First-principles data

Compound  Symmetry  System  Functional  Remark  Relative energy E_rel (reference: P4mm structure) [meV atom⁻¹]
cubic PbTiO3  Pm-3m  started as Pmmm  WC  doubtful: it includes the strain energy of another functional's geometry  12.23
cubic perovskite BaTiO₃  -  -  rigid-ion Morse (force field)  -  0.00
rhombohedral SrTiO₃  R3m  -  GGA-PBE  -  -0.38
tetrataenite (NiFe)  -  -  EAM (force field)  -  -51.80
KNbO3  Amm2  -  MACE-MPA-0 (machine-learned potential)  -  -1.61